First-principles data

r2SCAN+rVV10 run on vitreous SnO2, reaction Sn-O + H2O → Sn-OH + H-O of one molecule with one Sn-O bond, initial state with the molecule next to one 2.05 Å bond chosen for a low-lying saddle point, target Sn bound to 5 O, departing O bound to 3 Sn at 106° and 126° from the bond (remark: a learned potential made the glass; other bonds change too) finished: distance from the attacked Sn to the leaving O = 2.17 Å, distance from the attacked Sn to the molecule's O = 2.45 Å, distance from the molecule's O to the transferred H = 1.03 Å, distance from the leaving O to the transferred H = 1.53 Å
r2SCAN on HSE06 geometries run on o-hafnium oxide in Pca21, orthorhombic, complex of a Zr-on-Hf substitution and a La-on-Hf substitution, charge 0, spin 1/2, about C1 symmetry, nucleus: O with 1 O at 2.08 Å and 4 Hf at 2.19 to 2.32 Å, 2.08 Å from the atom with the most spin (remark: a lower, rearranged state exists; the electron may be partly the host's own; in a test radical the isotropic part was over 25% off the all-electron value) finished: isotropic ¹⁷O hyperfine coupling a = -83.9 MHz, axial ¹⁷O hyperfine coupling b (A∥ = a + 2b) = -61.4 MHz
LC-ωPBE-D3(BJ)/SMD//B3LYP-D4 run on the aqueous cleavage of the Al-P bond of Al(OH)2(H2O)-PH2 (a cluster model of AlP) by OH⁻, 3 further explicit waters, etchant at 1 mol/L, hydrolysis (remark: this method missed its lab check; includes the metal's uptake of water; the metal may hold too few waters) finished: Gibbs energy of the reactant complex relative to the separated reactants (25 °C) = -59.8 kJ/mol, Gibbs energy of the first transition state relative to the separated reactants (Al-P breaks, 25 °C) = -21.1 kJ/mol, Gibbs energy of the intermediate relative to the separated reactants (with the bond broken and no new group other than water on the metal, 25 °C) = -45.9 kJ/mol, Gibbs energy of the product complex relative to the separated reactants (25 °C) = -129.8 kJ/mol
transition-state theory on ωB97M-V//r2SCAN+rVV10 run on amorphous form of AlOF, ligand transfer F* + B(CH3)3 → CH3* + BF(CH3)2, which hands CH3 to a top Al atom (originally bonded to 4 F and 2 O), cell area 1.39 nm² (remark: r2SCAN+rVV10 missed its lab check on barriers; one site of one small amorphous model; the starting site has a lower form) finished: log10 of the rate constant of crossing the barrier in s⁻¹ (from the adsorbed state, 150 °C) = -6.0, log10 of the rate constant of crossing the barrier in s⁻¹ (from the adsorbed state, 250 °C) = -2.6, log10 of the rate constant of crossing the barrier in s⁻¹ (from the adsorbed state, 350 °C) = -0.2
ωB97X-D3(BJ) run on the reactant complex of the gas-phase protolysis Ti(NH2)I3 + NH3 → Ti(NH2)2I2 + HI, singlet finished: Ti-I distance (bond that the reaction breaks) = 2.59 Å, Ti-I Mayer bond order (bond that the reaction breaks) = 1.10, H-N distance (bond that the reaction breaks) = 1.02 Å, H-N Mayer bond order (bond that the reaction breaks) = 0.96, Ti-N distance (bond that the reaction forms) = 2.30 Å, Ti-N Mayer bond order (bond that the reaction forms) = 0.40
DD-r2SCAN run on anatase TiO2 in I41/amd, Cr on Ti's site, net spin 1 μB at charge +1 and 2 μB at charge 0 (remark: the host also self-traps holes; such barriers missed their lab check, and real ones can be far lower) finished: classical capture barrier from the configuration-coordinate curves (hole capture at charge 0) = 0.04 eV, Marcus capture barrier (hole capture at charge 0) = 0.00 eV
PBE0-D3(BJ)//ωB97X-D3(BJ) run on gas-phase dissociation CoH(cod) → Co(cod) + H, cod: 1,5-cyclooctadiene (remark: not checked against measurements; a ground state's spin is unsure) finished: bond dissociation energy at 0 K = 2.61 eV
r2SCAN+rVV10//rev-vdW-DF2 run on Mo(N(CH3)2)4 adsorbed on Mo(110) pre-covered by 14.3 Al atoms nm⁻², A = 1.75 nm² (remark: the same calculation in rev-vdW-DF2 missed its lab check on clean surfaces; an adsorbed state may be short-lived; it binds differently on the clean surface) finished: change in adsorption energy from the clean surface (positive if weaker) = 3.31 eV
TASK on r2SCAN+rVV10 geometries run on ferroelectric orthorhombic (Pca2_1) Hf0.5Zr0.5O2(111) sandwiched between short-circuited Pt(111) electrodes, 6 cation planes thick, ordered alloy, fcc Pt strained to fit the film, abrupt single-domain model, polarization counted from cubic fluorite, with Ta in place of all the outermost cations and 1/2 O added for each outermost cation at its top interface, polarized away from the top interface (remark: not checked against measurements; an electrode reconstructed; an electrode reconstructed in the reference capacitor) finished: shift of the top interface's electron barrier from the stoichiometric interface's = -0.76 eV
r²SCAN run on amorphous mixed oxide of indium, gallium and zinc in the atomic proportions 3:2:1, O atom (bonded to 1 In and 2 Ga; to 2 In and 2 Ga without the defect; 2.54 Å from the defect) at an O vacancy (charge +2; the missing O was bonded to 1 In, 1 Ga and 2 Zn; nearest metals In at 2.2 Å, Zn at 2.3 Å, Ga at 2.5 Å, Zn at 2.6 Å and In at 3.6 Å) (remark: such values missed their lab check; a learned potential made the glass; includes a lasting rearrangement of the glass) finished: quadrupole coupling C_Q of ¹⁷O = 6.19 MHz, field-gradient asymmetry η = 0.12
r2SCAN with half a core hole run on amorphous mixed oxide of indium, gallium and zinc in the atomic proportions 2:3:1, O atom (neighbours Ga at 1.90 Å (which has 4 O), Ga at 1.90 Å (4 O), Zn at 2.00 Å (4 O), Zn at 2.15 Å (4 O)), pristine structure from quench run 8, 1 eV line broadening, absolute energy scale set by the measured peak of ZnO (remark: not checked against measurements; a learned potential made the glass) finished: peak cross-section of the O K-edge absorption (1st of 2 peaks) = 1.28 Mb, peak cross-section of the O K-edge absorption (2nd of 2 peaks) = 1.00 Mb
r2SCAN-D4/SMD//B3LYP-D4 run on the aqueous cleavage of the Al-As bond of Al(OH)2(H2O)-AsH2 (a cluster model of AlAs) by OH⁻, 3 further explicit waters, etchant at 1 mol/L, hydrolysis (remark: this method missed its lab check; includes the metal's uptake of water; the metal may hold too few waters) finished: Gibbs energy of the reactant complex relative to the separated reactants (25 °C) = -67.5 kJ/mol, Gibbs energy of the first transition state relative to the separated reactants (Al-As breaks, 25 °C) = -47.0 kJ/mol, Gibbs energy of the intermediate relative to the separated reactants (with the bond broken and no new group other than water on the metal, 25 °C) = -66.9 kJ/mol, Gibbs energy of the product complex relative to the separated reactants (25 °C) = -131.6 kJ/mol
r2SCAN+rVV10 run on Si(100)-(2×1), with one H on each dimer atom, reaction Si-H* + InMe2(dmp) → Si-InMe(dmp)* + CH4 (ligand exchange on a hydrogen-ended surface; dmp = 3-dimethylaminopropyl), 1.18 nm² cell (remark: not checked against measurements; includes a rearrangement after desorption) finished: overall barrier (largest rise from any state to a later one, desorption included) = 1.23 eV
PBEsol on r2SCAN+rVV10 geometries run on (001)-oriented monoclinic P21/c HfO2 between two O-ended IrO2(100) electrodes, short-circuited, 8 cation planes thick, clamped to the polar phase's lattice, twofold axis a along the polar phase's long axis, rutile IrO2 strained to fit the film, abrupt single-domain model (remark: not checked against measurements; the electrode is strained by up to 5.1%; an electrode reconstructed; the reference film became distorted at an interface) finished: energy relative to the same capacitor with a polar film = -10 meV per formula unit, part of the energy relative to the polar capacitor that comes from the two interfaces and the field = 0.42 J/m²
TASK on r2SCAN geometries run on Sb-site-doped AlSb (F-43m) with 5.4×10²⁰ S atoms per cm³ (3.12% of that sublattice), neutral dopants in a periodic supercell, lattice constants fixed at the undoped r2SCAN+rVV10 values, without SOC (remark: not checked against measurements; its carriers are neither clearly free nor bound) finished: energy of the conduction valley at L relative to the band edge (undoped host) = 0.373 eV, energy of the conduction valley at Γ relative to the band edge (undoped host) = 0.956 eV
DD-r2SCAN run on w-aluminum nitride, complex of a Zr-on-Al substitution and a Si-on-Al substitution, ground-state configuration in each charge state (remark: not checked against measurements) finished: lowest principal value of the elastic dipole (positive if it expands the crystal) (charge 0) = 4.2 eV, middle principal value of the elastic dipole (positive if it expands the crystal) (charge 0) = 11.3 eV, highest principal value of the elastic dipole (positive if it expands the crystal) (charge 0) = 15.6 eV
PBEsol run on β-Si3N4(0001) covered with NH2 (6.0 nm⁻²) and NH (6.0 nm⁻²), band of the bend of CH bonded to two C and Ru (mixed with the C-C stretch of CH bonded to two C and Ru; the 3rd highest in wavenumber of 4 such; 3 modes per cell) at the reacting site after the step N-H* + Ru(EtCp)(dmpd) → N-Ru(EtCp)* + Hdmpd (dmpd = 2,4-dimethylpentadienyl), simulation cell of 1.5 nm² (remark: such values missed their lab check in r2SCAN+rVV10; the product may have lower forms) finished: harmonic wavenumber (intensity-weighted mean) = 991 cm-1
PBEsol run on interstitial O at the (112)[1-10] symmetric tilt grain boundary in C11b MoSi2, one solute atom per 0.82 nm² (remark: not checked against measurements) finished: segregation energy from an interstitial site in bulk MoSi2 (negative if bound) (most stable site) = -1.81 eV
r²SCAN run on amorphous mixed oxide of indium, gallium and zinc in the atomic proportions 1:4:1, 11 O atoms (those within 4 Å of the defect) at an O vacancy holding one H (charge +1; as H on metal; the missing O was bonded to 3 Ga and 1 Zn; nearest metals Ga at 1.8 Å, Ga at 2.0 Å, Ga at 2.4 Å, Zn at 2.6 Å and Ga at 3.6 Å) (remark: not checked against measurements; a learned potential made the glass; without the cell's charged background, about 0.2 eV higher per unit of positive charge) finished: mean initial-state O 1s binding-energy shift (relative to the same atoms without the defect) = 0.19 eV
LAK on r2SCAN geometries run on amorphous In-Zn-O with In:Zn = 2:1, In atom (bonded to 6 O at 2.12 to 2.26 Å), quenched structure 3, no defects (remark: such values missed their lab check, which had only other elements; a learned potential made the glass) finished: quadrupole coupling C_Q of ¹¹⁵In = -54 MHz
r2SCAN on HSE06 geometries run on h-boron nitride, complex of a Be-on-B substitution and an Al-on-B substitution, at the measured lattice, charge 0, spin 1/2, about C1 symmetry, nucleus: N with 3 B at 1.43 to 1.47 Å, 2.4 Å from the atom with the most spin (remark: in a test radical the isotropic part was over 25% off the all-electron value) finished: isotropic ¹⁴N hyperfine coupling a = 5.71 MHz, axial ¹⁴N hyperfine coupling b (A∥ = a + 2b) = 2.76 MHz
PBEsol ΔSCF on r2SCAN geometries run on rhombohedral lanthanum aluminate in R-3c, rhombohedral, complex of a H interstitial defect and a Hf-on-Al substitution, charge 0, atom: O with 1 Al at 1.85 Å, 1 Hf at 2.07 Å and 3 La at 2.33 to 3.12 Å, 2.1 Å from the defect (remark: such values missed their lab check) finished: core-level O 1s binding-energy shift (relative to the perfect crystal) = -0.22 eV
rev-vdW-DF2//r2SCAN+rVV10 run on LaCl3 bulk phase in P63/m, etch reaction LaCl3(s) + 2 H2O(g) → LaCl(OH)2(g) + 2 HCl(g) (remark: only r2SCAN+rVV10 has a lab check's verdict) finished: overall reaction energy per atom removed = 4.23 eV
r²SCAN run on zinc-blende ZnSe in F-43m, Ti on Zn's site, net spin 1 μB at charge +1 and 2 μB at charge 0 (remark: such barriers missed their lab check, and real ones can be far lower) finished: classical capture barrier from the configuration-coordinate curves (electron capture at charge +1) = 0.21 eV, Marcus capture barrier (electron capture at charge +1) = 0.21 eV, classical capture barrier from the configuration-coordinate curves (hole capture at charge 0) = 0.79 eV, Marcus capture barrier (hole capture at charge 0) = 0.71 eV